{"formula": "Hf6Sn2P", "sg": "P-62m", "xc": "r²SCAN", "plasma frequency ωp [eV]": 2.52, "√⟨v_F²⟩ [×10⁵ m/s]": 3.85, "electrical resistivity times electron MFP [×10⁻¹⁶ Ω m²]": 31.7, "minimum unscreened plasma frequency [eV]": 1.64, "ħω_p (max) [eV]": 3.69, "figure of merit ρλ along the optimal transport axis [×10⁻¹⁶ Ω m²]": 15.7}
{"formula": "Zr2NbC2", "sg": "C2/m", "xc": "r²SCAN", "plasma frequency ωp [eV]": 3.28, "√⟨v_F²⟩ [×10⁵ m/s]": 3.60, "electrical resistivity times electron MFP [×10⁻¹⁶ Ω m²]": 18.3, "minimum unscreened plasma frequency [eV]": 2.91, "ħω_p (max) [eV]": 3.74, "figure of merit ρλ along the optimal transport axis [×10⁻¹⁶ Ω m²]": 16.1}